r²SCAN+rVV10 predicts that BaSnTe2 (P4/mmm) has a minimum barium–tellurium bond distance d_min of 3.36 angstrom and a minimum tin–tellurium bond distance d_min of 3.36 angstrom.
r²SCAN+U predicts that KCuPO4 (P21) has a minimum phosphorus–oxygen bond distance d_min of 1.51 angstrom, a minimum copper–oxygen bond distance d_min of 1.91 angstrom and a minimum potassium–oxygen bond distance d_min of 2.66 angstrom.
DFT-r2SCAN gives tetragonal NaAgGaF6 (P4_2nm) a minimum gallium–fluorine bond distance d_min of 1.86 angstrom, a minimum silver–fluorine bond distance d_min of 2.11 angstrom and a minimum sodium–fluorine bond distance d_min of 2.16 angstrom.
DFT-r2SCAN predicts that monoclinic La2Mg2Sn3 (C2/m) has a nearest-neighbour spacing d(Sn–Sn) of 2.83 angstrom, a minimum magnesium–tin bond distance d_min of 2.85 angstrom and a minimum lanthanum–tin bond distance d_min of 3.24 angstrom.
r²SCAN+U+rVV10 gives Fe3(SO4)4·14H2O (P-1) a minimum hydrogen–oxygen bond distance d_min of 0.97 angstrom, a minimum sulfur–oxygen bond distance d_min of 1.46 angstrom and a minimum iron–oxygen bond distance d_min of 1.96 angstrom.
DFT-r2SCAN predicts that hexagonal Mg7Sn (P-6m2) has a nearest-neighbour spacing d(Mg–Mg) of 3.14 angstrom and a minimum magnesium–tin bond distance d_min of 3.17 angstrom.
r²SCAN+rVV10 gives triclinic C6H8FeN4O3 (P-1) a minimum carbon–hydrogen bond distance d_min of 1.07 angstrom, a minimum carbon–oxygen bond distance d_min of 1.16 angstrom, a minimum oxygen–nitrogen bond distance d_min of 1.17 angstrom, a minimum carbon–nitrogen bond distance d_min of 1.36 angstrom and a minimum iron–nitrogen bond distance d_min of 1.64 angstrom.
DFT-r2SCAN predicts that monoclinic KYbP2O7·2H2O (P2_1/c) has a minimum hydrogen–oxygen bond distance d_min of 0.97 angstrom, a minimum phosphorus–oxygen bond distance d_min of 1.51 angstrom, a minimum ytterbium–oxygen bond distance d_min of 2.21 angstrom and a minimum potassium–oxygen bond distance d_min of 2.67 angstrom.